Simulation summary

Pt3Cu2 [R-3m], at 16 GPa
functional: r2SCAN
min. optical phonon freq. at Γ (imag. as negative): 52.28 1/cm

Sn3PbSi2 [Imm2, no. 44], under biaxial strain of +1.2% in the (100) plane
functional: r2SCAN
min. optical phonon freq. at Γ (imag. as negative): 35.38 1/cm

Y2ZrN3 [I4/mmm]
functional: MACE-MPA-0 (machine-learned potential)
min. optical phonon freq. at Γ (imag. as negative): 149.5 1/cm

Hg2Al [Cmmm, no. 65]
functional: r2SCAN
min. optical phonon freq. at Γ (imag. as negative): -95.87 1/cm

TiSn2Se6 [C2/m, no. 12], under biaxial strain of -1% in the (001) plane
functional: r²SCAN+rVV10
min. optical phonon freq. at Γ (imag. as negative): -108.8 1/cm

GeBi2S4 [R-3m]
functional: LDA
min. optical phonon freq. at Γ (imag. as negative): 38.28 1/cm

CaPdNiP2 [I-4m2], +3.6% uniaxial strain along [001], other dimensions held
functional: PET-OMat-S (machine-learned potential)
min. optical phonon freq. at Γ (imag. as negative): 81.28 1/cm

LiFe2IO6 [R3, no. 146], constrained to the LiNi2IO6 lattice
functional: r2SCAN
min. optical phonon freq. at Γ (imag. as negative): 145.3 1/cm

Hf2ZrS6 [Cm], -1% uniaxial strain along [100]
functional: PBEsol
min. optical phonon freq. at Γ (imag. as negative): 55.86 1/cm

CaZrIr2Al [I-4m2]
functional: PBEsol
min. optical phonon freq. at Γ (imag. as negative): 103.5 1/cm
e-ph resistivity at room temperature (I ∥ ab): 33.45 uOhm cm
e-ph resistivity at room temperature (I ∥ c): 27.33 uOhm cm
total EPC strength λ: 0.304
electronic mean free path at room temperature: 6.322 nm

PdNi2Zn [P4/mmm]
functional: MACE-MPA-0 (machine-learned potential)
min. optical phonon freq. at Γ (imag. as negative): 123.4 1/cm

Pt5SiP [P4/mmm, no. 123]
functional: MACE-MPA-0 (machine-learned potential)
min. optical phonon freq. at Γ (imag. as negative): -160.0 1/cm

YAu3Ge [P4mm]
functional: PET-MAD-S 1.6 (machine-learned potential)
min. optical phonon freq. at Γ (imag. as negative): 58.23 1/cm

WMo8 [I4/mmm], +1.2% biaxial strain in the (100) plane
functional: PBEsol
min. optical phonon freq. at Γ (imag. as negative): 121.5 1/cm

LaAg2Al2 [I4/mmm, no. 139], uniaxial strain ε = +2% along [110]
functional: HSE06
min. optical phonon freq. at Γ (imag. as negative): 52.59 1/cm

CaGe [Cmcm, no. 63]
functional: PBEsol
min. optical phonon freq. at Γ (imag. as negative): 91.26 1/cm